1. NaCl-type CrC, -1% (001) biaxial strain: r²SCAN (remark: doubtful) mean atomic volume 8.8 Å³ per atom
2. alpha-quartz SiO2 (space group P3221): GLLB-SC (remark: doubtful: the differences between the cells may be largely numerical noise or rounding) effective mass of electrons 0.55 m_e [measured: SiO2 (amorphous): electron mass = 0.5 m_e (film, tunnelling effective mass, thermally grown thin oxide, Fowler-Nordheim tunnelling)]
3. Ru4Cu3Al3 (space group Cm), +0.8% biaxial strain in the (001) plane: PET-OMat-S (machine-learned potential) strain energy Es 0.705 meV per atom, average in-plane stress (σxx + σyy)/2 (tensile > 0) 0.981 GPa
4. Pb3Cd2S5 (space group I4/mmm), -1.5% biaxial strain in the (100) plane: HSE06 mean atomic volume 23.9 Å³ per atom
5. CdGeAs2 (space group Amm2): r²SCAN mean atomic volume 25.9 Å³ per atom
6. LuIn2Ga2N5 (space group Immm): HSE06 calculated smallest direct gap 1.742 eV
7. Co4PdPt (space group Cm): r²SCAN magnetic moment 1.38 Bohr magnetons per atom
8. Pb3SeTe2 (space group P-3m1): r²SCAN B0 45 GPa